Calculated properties

| formula | symmetry | theory | crystallographic density Dx [g/cm3] | E_coh [eV atom⁻¹] | total density of states (TDOS) at EF [per eV per atom] |
|---|---|---|---|---|---|
| rhombohedral La2GeTe | R-3m, no. 166 | DFT-PBE | 6.05 | 4.93 | 0.15 |